DFT results

MS-PBEl predicts that CrFePd3Pt3 (Amm2) (remark: doubtful: it includes the strain energy of another functional's geometry) has a mixing enthalpy with respect to P4/mmm CrFePt6 and P4/mmm CrFePd6 of -14.71 meV atom⁻¹.